Calculated properties

- monoclinic MgAl₂Se₄ (Pc, monoclinic): r2SCAN+rVV10 calculated Eg 3.39 eV